HSE12 run on Sr7CaSb2As2 in C2, middle pair finished: D(E) averaged from about 0.4 eV below to about 0.4 eV above EF = 0.384 states/eV per atom
r2SCAN meta-GGA run on Tl2Au4S3 in Pmmn, neutral vacancy on the Tl sublattice (VTl), 36 atoms per supercell, pure elements as reference finished: formation enthalpy = 1.7 eV
vdW-DF-cx run on triclinic niobium trisulfide, Zr at the Nb position (ZrNb) (site 1 of 2), sublattice concentration 1/8 (remark: doubtful: it includes the strain energy of another functional's geometry) finished: substitution energy = -1.7 eV
HSE06 hybrid DFT run on ordered Ga0.25Al0.75Sb0.5As0.5 in Amm2 (remark: doubtful) finished: me* = 0.12 m0